LiZnInP2 (P-4m2); DFT-r2SCAN; net spin moment: 0.0 Bohr magnetons per atom
CeYS2 (R-3m, rhombohedral); DFT-PBE; net spin moment: 0.0 Bohr magnetons per atom
KTlTeCl6 (P312); r2SCAN+rVV10; net spin moment: 0.0 Bohr magnetons per atom
InAlS2 (Fdd2, orthorhombic); DFT-PBE; net spin moment: 0.0 Bohr magnetons per atom
Ni5Ga3 (Pmm2, orthorhombic); DFT-r2SCAN; net spin moment: 0.0 Bohr magnetons per atom
CsBr2F (Cm, monoclinic); r2SCAN+rVV10; net spin moment: 0.0 Bohr magnetons per atom
KH4BO4 (I-4, tetragonal); r2SCAN+rVV10; net spin moment: 0.0 Bohr magnetons per atom
Cs4CrP2I2 (P2/m); r2SCAN+rVV10; net spin moment: 0.0 Bohr magnetons per atom
ThV2O6 (Cmmm, orthorhombic); DFT-r2SCAN (remark: the magnetic order is undecided); net spin moment: 0.2 Bohr magnetons per atom
RbAg2As (P4/nmm, tetragonal); r2SCAN+rVV10; net spin moment: 0.0 Bohr magnetons per atom
LiBi2OsO6 (R3, rhombohedral); DFT-r2SCAN; net spin moment: 0.0 Bohr magnetons per atom
C28P10OCl6 (P3); r2SCAN+rVV10; net spin moment: 0.0 Bohr magnetons per atom
SiPN3 (Pna21, orthorhombic); r2SCAN+rVV10; net spin moment: 0.0 Bohr magnetons per atom
RbIrF7 (P312, trigonal); DFT-r2SCAN; net spin moment: 0.0 Bohr magnetons per atom
double perovskite Sr2CoIrO6 (C2/m, monoclinic); DFT-r2SCAN; net spin moment: 0.6 Bohr magnetons per atom
BeH2B2O5 (P21, monoclinic); DFT-PBE; net spin moment: 0.0 Bohr magnetons per atom
Na4MgFe2As4 (I-42m, tetragonal); r2SCAN+rVV10; net spin moment: 0.0 Bohr magnetons per atom
AgBiS2 (P3m1, trigonal); r2SCAN+D4; net spin moment: 0.0 Bohr magnetons per atom
MgBeTe2 (Pna21, orthorhombic); DFT-r2SCAN; net spin moment: 0.0 Bohr magnetons per atom
Ca2Fe2O5 (Ima2, orthorhombic); r2SCAN+rVV10; net spin moment: 0.0 Bohr magnetons per atom
KLaCrOsO6 (F-43m, cubic); DFT-r2SCAN; net spin moment: 0.0 Bohr magnetons per atom
LaCo2B3 (I4/mmm, tetragonal); DFT-r2SCAN; net spin moment: 0.0 Bohr magnetons per atom
RbIO3 (R3m); DFT-r2SCAN; net spin moment: 0.0 Bohr magnetons per atom
Fe8N7 (F-43m, cubic); DFT-r2SCAN; net spin moment: 0.0 Bohr magnetons per atom